Simulation summary

Formula; Symmetry; System; Method; Magnetic moment per atom [μB/atom]; experimental value
hexagonal close-packed nickel; -; spins alternating (0001) planes; revTPSS; 0.0; Ni (fcc, Fm-3m): saturation moment per atom = 0.6 μB
AuCdVF6; P-31c; -; r2SCAN meta-GGA; 0.2; -
Co₈MoNbTa₂; #156; +1.6% uniaxial strain along [0001], other dimensions held; DFT (PBEsol); 0.5; -
CdCuO₂; #160; +1% uniaxial strain along [0001], other dimensions held; optB86b-vdW; 0.0; -
CaFe₂O₈Si₂; #165; -; PBE+U; 0.0; -
Fe2CoPd2; I4mm; on the lattice of Fe2CoNi2; DFT-LDA; 1.4; -
stannite CoCu₂S₄Si; -; -; DFT (PBEsol); 0.0; -
Fe₂Pd₃; #139; on the lattice of Fe2Co3; DFT (PBE); 1.3; -